Computed values

+2 charge state of the peroxide created when holes self-trap in amorphous 1:2:1 In-Ga-Zn oxide, on atoms within a few Å of an O site at the VBM, initial O–Zn bond lengths 1.89, 1.92 and 1.94 Å
functional: HSE06
remark: a learned potential made the glass; not checked against measurements, and a related check on crystals missed; a single hole may be bound too weakly; one site in one model; includes a lasting rearrangement of the glass
correlation energy U: -1.16 eV

extra hydrogen atom in an interstitial position near the SiO2/SiC(1-100) boundary (4H polytype), 2.9 Å into the 4H-SiC from interface 1, bonded to 1 C + 1 Si at charge +1, bonded to 3 Si at charge -1
functional: TASK
remark: one site in one model; its depth differs with its charge; the same calculation in HSE06 missed its lab check
effective correlation energy U for defect charge q = 0: -1.32 eV

oxygen vacancy near the Al2O3/Si(001) interface, amorphous Al2O3 side, 1.4 Å from Si/Al2O3 interface 1 at the upper Si(001) face, site with 2 Al and 1 Si as bonded neighbors
functional: HSE06
remark: one site in one model; a nearby site is lower; a lower state of another sort isn't counted; a lower structure may be missing; this method missed its lab check
effective correlation energy U for defect charge q = +1: 0.66 eV

oxygen interstitial close to the amorphous HfO2/amorphous InGaZnO4 interface, 0.5 Å into the amorphous HfO2 from interface 1, bonded to 1 Hf + 1 O + 1 Zn at charge 0, bonded to 1 Hf + 1 In + 1 Zn at charge -2
functional: r2SCAN
remark: one site in one model; includes a wider rearrangement of the stack; not converged with the cell's size; its depth differs with its charge; the same calculation in HSE06 missed its lab check
effective correlation energy U for defect charge q = -1: -0.78 eV